Compound	Space group	Method	Result
copper cadmium gallium selenide CuCd2GaSe4	I-42m	r2SCAN+rVV10 shifted to the HSE06 gap	refractive index at long wavelengths 2.67; electronic permittivity 7.11; refractive index at 589 nm 2.86; birefringence at long wavelengths 0.022; birefringence at 589 nm 0.085; onset of direct absorption at 1 per μm 1.42 eV
TlGa(SeO4)2	C2/m	r2SCAN shifted to the HSE06 gap	refractive index at long wavelengths 1.80; electronic permittivity 3.25; refractive index at 589 nm 1.84; birefringence at long wavelengths 0.045; birefringence at 589 nm 0.047; Abbe number 37
Th(C2O4)2·4H2O	C2/c	r2SCAN+rVV10 shifted to the HSE06 gap	refractive index at long wavelengths 1.62; electronic permittivity 2.64; refractive index at 589 nm 1.64; birefringence at long wavelengths 0.090; birefringence at 589 nm 0.098; Abbe number 49
strontium tungsten oxide Sr5W3O14	Cc	r2SCAN shifted to the HSE06 gap	refractive index at long wavelengths 2.04; electronic permittivity 4.17; refractive index at 589 nm 2.10; birefringence at long wavelengths 0.066; birefringence at 589 nm 0.075; Abbe number 25